Calculated properties

(20-21)-oriented AlCTa2 MAX phase surface (P6_3/mmc, hexagonal) by DFT (r2SCAN) => surface energy 2.41 J/m²